Simulation summary

- SiH2SiH2/MoSi2(10-11) (hexagonal phase, Si termination): RPBE//rev-vdW-DF2 (remark: the same calculation in rev-vdW-DF2 missed its lab check; some starts fell apart, so it may be short-lived) ΔEf [SiH4(g)/H2(g) reference] -0.36 eV
- Ta(HBr)(NH)Br adsorbed on the nitrogen-terminated (10-11) face of epsilon-phase TaN: RPBE//rev-vdW-DF2 (remark: the same calculation in rev-vdW-DF2 missed its lab check) formation energy w.r.t. Ta(s) + HBr(g) + NH3(g) + H2(g) -2.52 eV